First-principles data

formula & symmetry & functional & remark & result \\
\hline
ordered SnSe$_{0.25}$Te$_{0.75}$ & P4/mmm & PBEsol & - & formation energy per atom -0.31 eV atom⁻¹ \\
ordered AlTe$_{0.5}$Se$_{0.5}$ & P$\bar{6}$m2 & LDA & - & mean atomic volume 26.7 A^3/atom \\
B20-type MnGe & - & PET-OMat-S (machine-learned potential) & - & wavenumber of the lowest-lying optical phonon at the Brillouin zone centre (negative if imaginary) 130.5 cm^-1 \\
infinite-layer SrCuO2 & P4/mmm & WC & - & density of states N(E) averaged over approximately E$_{F}$ ± 0.2 eV 0.178 states/eV per atom; ⟨v$_{F}$⟩ 6.752 10⁵ m/s \\
Ca$_{4}$AsSeSCl & I$\bar{4}$m2 & PBEsol & - & G$_{VRH}$ 32.80 GPa; E$_{Hill}$ 80.29 GPa; highest Gamma-point phonon wavenumber of the calculated cell 225.8 cm^-1; Ca$_{4}$AsS$_{2}$Cl–Ca$_{4}$AsSe$_{2}$Cl mixing energy (I4/mmm endmembers as reference) 1.364 meV atom⁻¹; VRH Poisson's ratio 0.224; polycrystalline longitudinal sound velocity 5.322 km s⁻¹ \\
ordered In$_{0.25}$Ga$_{0.5}$Al$_{0.25}$Sb & Amm2 & PBEsol & - & K$_{0}$ 49 GPa \\
La$_{2}$PdNiSb$_{2}$ & P$\bar{6}$m2 & GAM & doubtful: it relaxed to a cell whose proportions differ from the given one's by over 8% & mean atomic volume 25.1 A^3/atom \\
ScGaBi$_{2}$S$_{6}$ & Pm & PBEsol & - & a-axis lattice constant 6.200 angstrom; lattice parameter b 3.770 angstrom; cell parameter along the c axis 10.59 angstrom; ρ 5.014 g/cm3; average nearest-neighbor distance 2.544 angstrom; lattice angle β of the conventional cell 104.1 deg \\